Compound & Symmetry & Case & Method & Remark & Result \\
\hline
MgZn7Se8 & F-43m & interstitial Pd, an ordered alloy & r2SCAN with HSE06 band edges & a lower state may be missing; such peaks were too low in GaN & emission peak if radiative (electron capture at charge +1) 1.22 eV \\
α-TeO2 & P41212 & Mn on Te's site & r2SCAN with HSE06 band edges & such peaks were too low in GaN; this method missed its lab check on levels & emission peak if radiative (hole capture at charge -2) 1.41 eV \\
MgAl2O4 spinel & Fd-3m & Zr on Al's site & r2SCAN with HSE06 band edges & such peaks were too low in GaN; this method missed its lab check on levels & emission peak if radiative (hole capture at charge 0) 4.45 eV \\
AlGaSb2 & P-4m2 & Ta-on-Al substitution (Ta_Al), an ordered alloy & r2SCAN+rVV10 with HSE06 band edges & such peaks were too low in GaN & emission peak if radiative (electron capture at charge +1) 0.74 eV \\
Ge4SSe3 & P-1 & Nb-on-Ge substitution (Nb_Ge), an ordered alloy, on the 2i site with 1 S + 2 Se neighbours at a mean 2.53 Å & r2SCAN+rVV10 with HSE06 band edges & such peaks were too low in GaN & emission peak if radiative (electron capture at charge +1) 0.42 eV \\
zircon-type HfO4Si & - & Cu in an interstitial position (Cu_i) & r2SCAN with HSE06 band edges & a lower state may be missing; the carriers may be the host's own; such peaks were too low in GaN & emission peak if radiative (hole capture at charge -1) 2.80 eV \\
rock-salt PbSe & - & As in an interstitial position (As_i) & r2SCAN+rVV10 with HSE06 band edges & a lower state may be missing; such peaks were too low in GaN; this method missed its lab check on levels & emission peak if radiative (electron capture at charge 0) 0.22 eV \\
CdTe & - & Zn in an interstitial position (Zn_i) & r2SCAN+rVV10 with HSE06 band edges & a lower state may be missing; such peaks were too low in GaN & emission peak if radiative (hole capture at charge 0) 0.77 eV \\
Al3As4In & P-43m & Co-on-Al substitution (Co_Al), an ordered alloy & r2SCAN with HSE06 band edges & such peaks were too low in GaN; this method missed its lab check on levels & emission peak if radiative (electron capture at charge 0) 1.40 eV \\
2H-MoTe2 & P63/mmc & Fe-on-Mo substitution (Fe_Mo) & r2SCAN+rVV10 with HSE06 band edges & such peaks were too low in GaN; this method missed its lab check on levels & emission peak if radiative (hole capture at charge -1) 0.72 eV \\
yttrium aluminum garnet (Al5O12Y3) & - & Au-on-Y substitution (Au_Y) & r2SCAN with HSE06 band edges & such peaks were too low in GaN & emission peak if radiative (electron capture at charge 0) 2.45 eV \\
InAl7N8 & Cm & Ce on In's site, an ordered alloy & r2SCAN with HSE06 band edges & such peaks were too low in GaN; not checked against measurements & emission peak if radiative (hole capture at charge 0) 2.42 eV \\
cubic Y2O3 & Ia-3 & interstitial Ni & r2SCAN with HSE06 band edges & a lower state may be missing; such peaks were too low in GaN & emission peak if radiative (electron capture at charge +2) 1.43 eV \\
LiNbO3-type LiO3Ta & - & Ce-on-Li substitution (Ce_Li) & r2SCAN with HSE06 band edges & such peaks were too low in GaN; not checked against measurements & emission peak if radiative (hole capture at charge +2) 2.27 eV \\
cubic BN & - & Pt in an interstitial position (Pt_i) & r2SCAN with HSE06 band edges & a lower state may be missing; the guest may have taken a host atom's site; not converged with the cell's size; such peaks were too low in GaN & emission peak if radiative (hole capture at charge 0) 2.29 eV \\
HfO4Zr & P21 & Pt in an interstitial position (Pt_i), an ordered alloy & r2SCAN with HSE06 band edges & a lower state may be missing; such peaks were too low in GaN & emission peak if radiative (electron capture at charge +1) 1.46 eV \\